alpha-Al2O3 (space group R-3c), Y on Al's site next to Zn on Al's site, charge +1, spin 1, about C1 symmetry, nucleus: O with 3 Al at 1.89 to 1.96 Å, 2.79 Å from the atom with the most spin by PBEsol on HSE06 geometries -> isotropic hyperfine interaction with the oxygen-17 nucleus -15.1 MHz, anisotropic ¹⁷O hyperfine coupling constant b (A∥ = a + 2b) -41.2 MHz, quadrupolar coupling constant χ of oxygen-17 -7.31 MHz, integrated spin magnetization in the atom's Voronoi volume 0.527 electrons
monoclinic hafnium oxide, tin–lutetium complex (Sn(Hf)–Lu(Hf)), charge +1, spin 1, about C1 symmetry, nucleus: O with 2 Hf at 2.12 to 2.21 Å and 1 Lu at 2.23 Å, with the most spin by r²SCAN on HSE06 geometries (remark: in a test radical the isotropic part was over 25% off the all-electron value) -> isotropic hyperfine interaction with the oxygen-17 nucleus -38.0 MHz, anisotropic ¹⁷O hyperfine coupling constant b (A∥ = a + 2b) -48.3 MHz
monoclinic zirconia, substitutional manganese impurity at the zirconium site (Mn(Zr)), charge +1, spin 2, about C1 symmetry, nucleus: O with 1 Mn at 2.05 Å and 3 Zr at 2.16 to 2.48 Å, 2.05 Å from the atom with the most spin by r²SCAN on HSE06 geometries (remark: in a test radical the isotropic part was over 25% off the all-electron value) -> isotropic hyperfine interaction with the oxygen-17 nucleus -0.88 MHz, anisotropic ¹⁷O hyperfine coupling constant b (A∥ = a + 2b) 1.61 MHz
ordered Hf0.5Zr0.5O2 (space group Pc, #7), substitutional rhodium impurity at the hafnium site (Rh(Hf)), polar orthorhombic phase, Hf and Zr in alternate (001) planes, charge +1, spin 1, about C1 symmetry, nucleus: O with 1 Rh at 1.95 Å, 1 Hf at 2.07 Å and 1 Zr at 2.22 Å, 1.95 Å from the atom with the most spin by DD-PBE0 on HSE06 geometries -> isotropic hyperfine interaction with the oxygen-17 nucleus -4.43 MHz, anisotropic ¹⁷O hyperfine coupling constant b (A∥ = a + 2b) -5.95 MHz, quadrupolar coupling constant χ of oxygen-17 -6.47 MHz, integrated spin magnetization in the atom's Voronoi volume 0.054 electrons